Calculated properties

When a one-layer GaInSe2Te sheet isostructural with α-In2Se3, atomic layers Se-Ga-Te-In-Se counted from the bottom (the polar form is the one with its fourfold metal below, uniform polarization reversal at fixed lattice, at the transition state) is calculated with r2SCAN+rVV10 (remark: not checked against measurements; rough, as the gap is nearly or fully closed), the shortest Ga-Se bond distance (Ga coordination number 6) is 2.56 Å, the longest Ga–Se bond length (6-fold coordinated Ga) is 2.62 Å, the shortest Ga-Te bond distance (Ga coordination number 6) is 2.72 Å, the longest Ga–Te bond length (6-fold coordinated Ga) is 3.08 Å, the shortest In-Se bond distance (In coordination number 4) is 2.63 Å and the longest In–Se bond length (4-fold coordinated In) is 2.64 Å.